First-principles data

LAK on r2SCAN geometries run on a-InGaZnO4 at a low density of 5.53 g/cm³, O atom (bonded to 2 In, 1 Ga and 1 Zn at 1.85 to 2.24 Å), defect-free, quenched sample 7 (remark: such values missed their lab check; a learned potential made the glass) finished: quadrupole coupling C_Q of ¹⁷O = 3.26 MHz